First-principles data

r²SCAN+U gives TiNaCl2F2 (C2/c) a hole mass (along c) of 2.9 m_e and a hole mass (along b) of 17 m_e.